Simulation summary

We ran HSE06 on BaTi8O16 (space group C2/c) and found that its maximum absolute local magnetic moment on Ti (atomic-sphere integration) is 0.58 Bohr magnetons.